Calculated properties

tetragonal BaSrHf₂O₆ (space group P4/mmm), ε_biax = +1.5% in the (110) plane by PET-OMAD-S (machine-learned potential) → volume per atom 14 Å^3/atom
cubic Gd₄FeGa₆Ge₆ (space group Im-3m) by PBE+U → volume per atom 19 Å^3/atom
hexagonal TaNbCo₃Cu₃ (space group P-6m2) by GGA-PBEsol → volume per atom 12 Å^3/atom
tetragonal Ba₂SbVO₆ (space group P4/mmm) by GGA-PBE → volume per atom 14 Å^3/atom